We ran rev-vdW-DF2 on MnFeP<sub>2</sub>S<sub>6</sub> (C2) (+0.75% uniaxial strain parallel to [010]) and found that its volume is 19 Å³/atom. When InGaP<sub>2</sub> (Pmn2<sub>1</sub>) is calculated with r2SCAN, the static dielectric constant is 12. When delafossite AgCrO2 (R-3m) is calculated with PBE, the magnetic moment is 0.6 μB/atom. When Lu<sub>2</sub>Si<sub>2</sub>O<sub>7</sub> (P2<sub>1</sub>/m) is calculated with PBEsol, the formation energy is -3.2 eV/atom. We ran PBE on Ba<sub>2</sub>CdGeO<sub>5</sub> (Pmm2) (at 6 GPa) and found that its volume is 16 Å³/atom. We ran EAM (force field) on W<sub>3</sub>Mo<sub>2</sub> (C2/m) ((001) in-plane biaxial strain of +0.8%) and found that its energy relative to the unstrained cell is 3.269 meV/atom and its mean in-plane stress, positive in tension is 4.081 GPa. We ran PBE on BiMn<sub>2</sub>ScO<sub>6</sub> (R3) ((0001) in-plane biaxial strain of -1.6%) (remark: doubtful) and found that its magnetic moment is 0.8 μB/atom. We ran PBE on Sc<sub>3</sub>InN<sub>4</sub> (P-43m) ((111) in-plane biaxial strain of +1%) (remark: doubtful) and found that its hole mass (harmonic mean over directions) is 3.823 m_e. When In<sub>2</sub>GaAlN<sub>4</sub> (Cm) is calculated with r²SCAN+D3(BJ), the electron effective mass is 0.14 m_e. We ran r²SCAN+D3(BJ) on MoSeTe (P-6m2) ((0001) in-plane biaxial strain of -4.5%) and found that its volume is 21 Å³/atom. When MnRuCo<sub>2</sub>Sn<sub>2</sub> (P-3m1) (same cell size and shape as MnRuCo<sub>2</sub>Ge<sub>2</sub>) is calculated with PBE, the mean distance to the nearest neighbour is 2.485 Å and the mean distance from the Sn site to its 11 nearest neighbours is 2.628 Å. We ran PBEsol on Ga<sub>3</sub>Al<sub>2</sub>InN<sub>3</sub>P<sub>3</sub> (P31m) ((11-20) in-plane biaxial strain of +3%) and found that its energy relative to the unstrained cell is 17.20 meV/atom and its mean in-plane stress, positive in tension is 6.063 GPa. We ran MACE-MPA-0+D3(BJ) (machine-learned potential) on HfZrGe<sub>2</sub>O<sub>8</sub> (I-4) and found that its bulk modulus is 220 GPa. When In<sub>2</sub>GaP<sub>3</sub> (P3m1) ((0001) in-plane biaxial strain of +0.5%) is calculated with PBEsol, the computed smallest direct gap is 0.513 eV. When Hg2STe (P3m1) (+1% biaxial strain in the (0001) plane) is calculated with r²SCANh (remark: doubtful: the k-mesh, or the interpolation on it, may be too coarse), the computed band gap is 0.3 eV. When ScGaSb2 (P3m1) (on the lattice of AlGaSb2) is calculated with SCAN, the computed band gap is 0.8 eV. Experimentally, unstrained SnS2 (P-3m1) has a static permittivity of 17.8 (in the basal plane, infrared reflectivity). We ran PBE+D3(BJ) on 2H-SnS2 (P-3m1) (+2.4% biaxial strain in the (0001) plane, other dimensions held) (remark: doubtful) and found that its static dielectric constant is 16. We ran RPBE+SOC on orthorhombic NiGe (Pnma) ((001) in-plane biaxial strain of +1%) and found that its density of states within about 0.2 eV of the Fermi level is 0.285 states/eV per atom. We ran Stillinger-Weber (force field) on 4H-ZnS (P63mc) (+3.6% biaxial strain in the (0001) plane) and found that its energy relative to the unstrained cell is 15.65 meV/atom and its mean in-plane stress, positive in tension is 3.878 GPa. We ran r2SCAN on Pb2HfRuO6 (I4/m, tetragonal) and found that its density of states within about 0.2 eV of the Fermi level is 0.279 states/eV per atom, its spin polarisation near the Fermi level is -100 % and its largest spin moment on one atom is 1.418 μB. When Rb<sub>2</sub>AgBiCl<sub>6</sub> (P4/mmm) is calculated with PET-MAD-S 1.6 (machine-learned potential), the volume is 32 Å³/atom. We ran r2SCAN on Mo<sub>2</sub>Ti<sub>2</sub>CN<sub>3</sub> (P3m1) and found that its density of states within about 0.2 eV of the Fermi level is 0.396 states/eV per atom, its spin polarisation near the Fermi level is -31.44 % and its largest spin moment on one atom is 0.608 μB. We ran LDA on Zn5Sn (R32) (at 10 GPa) and found that its density of states within about 0.2 eV of the Fermi level is 0.262 states/eV per atom. We ran rVV10 on Bi<sub>2</sub>InSbSe<sub>6</sub> (R3m) and found that its volume is 29 Å³/atom. When ZrTa<sub>3</sub>Si<sub>4</sub> (Pmmm) is calculated with PBEsol, the volume is 16 Å³/atom. When corundum-type Ti<sub>2</sub>O<sub>3</sub> (R-3c) (-0.5% uniaxial strain parallel to [11-20]) is calculated with LDA (remark: doubtful), the density of states within about 0.2 eV of the Fermi level is 0.436 states/eV per atom. We ran PBE on RuTaO4 (Cmmm) and found that its density of states within about 0.2 eV of the Fermi level is 0.553 states/eV per atom, its spin polarisation near the Fermi level is -49.51 % and its largest spin moment on one atom is 0.766 μB. We ran r2SCAN on LaLuTaNbO<sub>8</sub> (P2) ((010) in-plane biaxial strain of -2%) and found that its hole mass (harmonic mean over directions) is 2.052 m_e, its energy relative to the unstrained cell is 11.27 meV/atom and its mean in-plane stress, positive in tension is -6.866 GPa. When Ti<sub>2</sub>CoNi<sub>3</sub>Si<sub>6</sub> (Amm2) (+3% uniaxial strain parallel to [001]) is calculated with MACE-MPA-0 (machine-learned potential) (remark: doubtful: it relaxed to a cell whose proportions differ from the given one's by over 8%), the volume is 14 Å³/atom. When VInO<sub>3</sub> (R3c) is calculated with PBE (remark: doubtful), the largest spin moment on one atom is 1.830 μB. When Mg2TiGeO6 (R3) (at 5 GPa) is calculated with r2SCAN, the electron effective mass is 1.65 m_e. When HfTiO4 (C2/m) is calculated with r2SCAN (remark: doubtful), the hole mass (harmonic mean over directions) is 2.559 m_e.